Computed values

Ti3Lu in contact with HfO2 was studied in r2SCAN (remark: a learned potential made the glass; this method failed a lab check: effective work function on HfO₂), where its effective work function equals 3.35 eV.
FeNi in contact with SiO2 was studied in r2SCAN (remark: a learned potential made the glass), where its effective work function equals 4.36 eV, its work function Φ of the detached electrode equals 4.37 eV and its work per unit area to separate the interface without relaxation equals 1.11 J m-2.
Within r²SCAN with HSE06 band edges, the YSb/Si (110) interface (remark: this method failed a lab check: a barrier's change between two nitrides or other such compounds on Si or Ge) is found to have a Schottky barrier Φn of 0.737 eV and a Schottky barrier Φp of 0.382 eV.
Within r²SCAN+rVV10 with HSE06 band edges, Fm-3m MgS(100) on Fd-3m Si(110), fit 2 is found to have a band offset VBM(MgS) − VBM(Si) of -2.54 eV and a band offset CBM(MgS) − CBM(Si) of 0.183 eV.